Computed values

HSE run on monoclinic Au₆ZrMg (#12), Ti_Zr, 1 out of 4 finished: density of states within about 0.4 eV of the Fermi energy = 0.299 states/eV per atom
DFT-LDA run on monoclinic Pd₈MnV₂ (#12) finished: density of states within about 0.4 eV of the Fermi energy = 0.991 states/eV per atom, spin polarisation near the Fermi level = 9.96 %, largest local magnetic moment (spin contribution) = 3.971 Bohr magnetons
GGA-PBEsol run on trigonal Ni₂LaMgSi₂ (#164), Mg_La[0], 24-atom host supercell finished: density of states within about 0.4 eV of the Fermi energy = 0.552 states/eV per atom
GGA-PBEsol run on cubic Pt₂Ba (#227), Pd_Pt, 1 out of 16 finished: density of states within about 0.4 eV of the Fermi energy = 0.472 states/eV per atom
r²SCAN run on La3Sb2S (P-3m1), neutral S vacancy, 24-atom cell finished: density of states within about 0.4 eV of the Fermi energy = 0.441 states/eV per atom
r²SCAN-L run on triclinic Ta₂Ti₂C₃ (#2), Sc_Ta, 1 out of 8 finished: density of states within about 0.4 eV of the Fermi energy = 0.334 states/eV per atom
r²SCAN+SOC run on rock-salt ScS, Sn_Sc, 1 out of 16 finished: density of states within about 0.4 eV of the Fermi energy = 0.494 states/eV per atom
r²SCAN run on triclinic AgCo₇ (#1), Cd_Ag, 1 out of 4 finished: density of states within about 0.4 eV of the Fermi energy = 0.795 states/eV per atom, spin polarisation near the Fermi level = -65.27 %, total magnetic moment per cell = 50.18 Bohr magnetons, largest local magnetic moment (spin contribution) = 1.944 Bohr magnetons